| Compound | Symmetry | Functional | Result |
|---|---|---|---|
| Pt₇Ca₄Ge₆ | No. 229 | r²SCAN | closest Pt–Ge contact distance 2.60 Å; closest Ca–Pt contact distance 3.00 Å |
| Al₅InCaBa₄ | No. 187 | r²SCAN | nearest-neighbour Al–Al distance 2.71 Å; closest Ba–Al contact distance 3.49 Å; closest Ca–Al contact distance 3.49 Å; closest Ca–In contact distance 3.49 Å |
| CuCoZrSc | No. 216 | r²SCAN | closest Sc–Cu contact distance 2.78 Å; closest Zr–Co contact distance 2.78 Å |
| Zn₂BaGeSi | No. 107 | r²SCAN | closest Ge–Si contact distance 2.51 Å; closest Zn–Si contact distance 2.59 Å; closest Ba–Zn contact distance 3.41 Å |